First-principles data

PET-OMat-S (machine-learned potential) predicts that Cu3AgCd2Si2Te8 in No. 5 has a shear sound speed (polycrystalline) of 1.775 km/s and an elastic Debye temperature θ_D of 191.6 K.